First-principles data

With PBE+D3(BJ), we obtain for VSnS4 (P2/m) (-0.75% biaxial strain in the (100) plane) (remark: not the ground state) a lattice parameter a of 5.458 Å, a b-axis length of 3.412 Å, a cell length c of 6.228 Å, a crystallographic density D_x of 4.265 g/cm^3, a mean NN distance of 2.408 Å and a shortest center-to-vertex distance in the V coordination polyhedron of 2.374 Å.

Calculations on orthorhombic W₅MoN₆ (Imm2) (under biaxial strain of +1.5% in the (001) plane) with DFT (r2SCAN) yield a lattice parameter a of 2.897 Å, a b-axis length of 17.68 Å, a cell length c of 4.965 Å, a crystallographic density D_x of 14.35 g/cm^3, a mean NN distance of 2.158 Å and a shortest center-to-vertex distance in the Mo coordination polyhedron of 2.240 Å.

With DFT (PBEsol), we obtain for monoclinic TaNb₃O₈ (C2/m) (under 10 GPa pressure) a lattice parameter a of 9.880 Å, a b-axis length of 5.682 Å, a cell length c of 4.777 Å, a crystallographic density D_x of 7.278 g/cm^3, a mean NN distance of 1.982 Å and a shortest center-to-vertex distance in the O coordination polyhedron of 1.975 Å.

Calculations on tetragonal PbAl₂ZrO₆ (I4̄2m) (under 20 GPa pressure) with DFT (r2SCAN) yield a lattice parameter a of 5.061 Å, a cell length c of 7.442 Å, a crystallographic density D_x of 7.811 g/cm^3, a mean NN distance of 1.947 Å, a shortest center-to-vertex distance in the Zr coordination polyhedron of 2.105 Å and a longest Zr bond length in the first coordination shell of 2.105 Å.

Calculations on orthorhombic CdHgZnSe₃ (Imm2) with DFT (PBEsol) yield a lattice parameter a of 4.188 Å, a b-axis length of 4.194 Å, a cell length c of 17.99 Å, a crystallographic density D_x of 6.468 g/cm^3, a mean NN distance of 2.547 Å and a shortest center-to-vertex distance in the Cd coordination polyhedron of 2.616 Å.

Calculations on PbSiPAs (R3m) (at 8 GPa) with rev-vdW-DF2 yield a lattice parameter a of 3.308 Å, a cell length c of 26.53 Å, a crystallographic density D_x of 6.761 g/cm^3, a mean NN distance of 2.379 Å, a shortest center-to-vertex distance in the P coordination polyhedron of 2.207 Å and a longest P bond length in the first coordination shell of 2.207 Å.

Measurements on unstrained LaAlO3 (perovskite, Pm-3m) find a = 3.79 Å (cubic perovskite cell). Measurements on unstrained LaAlO3 (perovskite, R-3c) find a density of 6.532 g/cm³ (from unit-cell volume). With DFT (PBEsol), we obtain for cubic LaAlO₃ (Pm3̄m) (-3% axial strain in the [111] direction) a lattice parameter a of 3.759 Å, a crystallographic density D_x of 6.691 g/cm^3, a mean NN distance of 2.029 Å, a shortest center-to-vertex distance in the Al coordination polyhedron of 1.880 Å, a longest Al bond length in the first coordination shell of 1.880 Å and a ⟨ε_⊥⟩ of 0.639 %.

With DFT (PBE), we obtain for ScCuMn2S4 (P4/mmm) (at 2 GPa) a lattice parameter a of 4.358 Å, a cell length c of 6.625 Å, a crystallographic density D_x of 4.574 g/cm^3, a mean NN distance of 2.333 Å, a shortest center-to-vertex distance in the Sc coordination polyhedron of 2.747 Å and a longest Sc bond length in the first coordination shell of 2.747 Å.

With DFT (PBE), we obtain for rhombohedral PbSnO₂ (R3m) a lattice parameter a of 3.798 Å, a cell length c of 18.26 Å, a crystallographic density D_x of 7.818 g/cm^3, a mean NN distance of 2.227 Å, a shortest center-to-vertex distance in the Pb coordination polyhedron of 2.432 Å and a longest Pb bond length in the first coordination shell of 2.432 Å.

Calculations on orthorhombic AgTlVO₄ (Pnma) with PBE+U yield a lattice parameter a of 8.568 Å, a b-axis length of 7.848 Å and a cell length c of 7.114 Å.

In experiments on unstrained LaCo5 (P6/mmm), a = 5.105, c = 3.966 Å and the density is 8.03 g/cm³ (X-ray density). With DFT (PBEsol), we obtain for CaCu5-type LaCo5 (P6/mmm) (-1.2% biaxial strain in the (11-20) plane) a lattice parameter a of 4.904 Å, a cell length c of 3.878 Å, a crystallographic density D_x of 8.791 g/cm^3, a mean NN distance of 2.469 Å, a shortest center-to-vertex distance in the Co coordination polyhedron of 2.378 Å and a longest Co bond length in the first coordination shell of 2.505 Å.

With DFT (PBE), we obtain for tetragonal FeCoNi (I4mm) a lattice parameter a of 2.868 Å, a cell length c of 8.307 Å, a crystallographic density D_x of 8.434 g/cm^3 and a mean NN distance of 2.424 Å.